First-principles data

## Au4Cu3Mg2 (C2/m)
r2SCAN meta-GGA results
absorption of a small sphere in water (400 to 700 nm): 25 μm²/μm³
absorption of a small sphere in water (700 to 1350 nm): 1.5 μm²/μm³